compound; method; shortest Hf-Hf distance [Å]; shortest Hf-N distance [Å]; shortest N-N distance [Å]
Σ19 (331)[1-10] symmetric tilt grain boundary in rock-salt HfN; r2SCAN; 2.92; 2.08; 3.01